Q: What does r²SCAN give for ScFeC2 [P4/nmm]?
A: The K_0 is 178 GPa.

Q: What does G0W0@r²SCAN give for GaAl(H2S)BrCl5·H2O [P21]?
A: The calculated minimum direct G0W0 band gap without excitonic effects is 7.25 eV.

Task: estimate the r²SCAN+rVV10 result for trigonal InSn5Sb6 [P3m1].
Answer: shear modulus 28 GPa and elastic modulus 71 GPa

Task: estimate the strained cells' levels (r²SCAN, without spin-orbit coupling) result for tetragonal Mg3Bi2 [I-42d] (temperature: 600, bands: hse06, carriers: holes, doping: 19).
Answer: hole deformation potential 1.6 eV

Task: estimate the phonons alone in r²SCAN, at 300 K result for hexagonal Cu3Ge [P63cm].
Answer: electronic mean free path ℓ at T = 300 K from r²SCAN, with any spin–orbit coupling correction included 8.2 nm and electron-phonon resistivity ρ_e-ph at T = 300 K 17.37 micro-ohm cm

Q: What does HSEsol give for triclinic Cu2Hg3Ga2S2Cl6 [P-1]?
A: The mean atomic volume is 28 Å³/atom.

Q: What does r²SCAN give for monoclinic BN [Pm]?
A: The total magnetic moment per atom is 0.0 Bohr magnetons per atom.

Task: estimate the r²SCAN result for cubic Cs2CdGeI6 [Fm-3m].
Answer: mean atomic volume 42 Å³/atom

Task: estimate the HSE06 result for Cs2Si2O3Se2 [P-43m].
Answer: calculated energy gap 4.3 eV

Q: What does HSE06, on the structure from r²SCAN+U give for monoclinic LaGdCuTiO6 [P21/m]?
A: The ε_∞ is 4.87.

Task: estimate the r²SCAN, with independent particles result for Ba2TiNbO6 [Fm-3m].
Answer: optical constant k of the film at 248 nm 0.99 and n_film(248 nm) 2.73

Task: estimate the r²SCAN+U result for rhombohedral BiNiO3 [R3].
Answer: crystallographic density D_x 8.52 g/cm3 and energy above the convex hull of competing phases 37 meV atom⁻¹

Q: What does r²SCAN+rVV10 give for orthorhombic Cs2BeGeTe4 [Fddd]?
A: The mean atomic volume is 39 Å³/atom.

Q: What does r²SCAN give for hexagonal BS [P63/mmc] (carriers: electrons, per-atom: 0.05)?
A: The r2SCAN superconducting transition temperature at a doping of 0.05 electrons per atom is 16.3 K, the superconducting critical temperature T_c at an electron doping of 0.05 per atom (anisotropic theory, r2SCAN) is 16.7 K, the r2SCAN electron-phonon coupling constant λ at a doping of 0.05 electrons per atom is 0.73 and the Allen-Dynes logarithmic average frequency ω_ln for n-type doping of 0.05 carriers per atom, calculated with r2SCAN is 39.0 meV.

Task: estimate the LDA result for cubic RbBiO3 [Pm-3m] (compare: structure).
Answer: calculated E_g (LDA) 0.00 eV

Q: What does r²SCAN give for tetragonal Ag3Sn4SiP6 [I-42m] (temperature: 300)?
A: The lattice thermal conductivity along [001] at 300 K obtained by solving the BTE with r2SCAN force constants is 0.74 W m⁻¹ K⁻¹.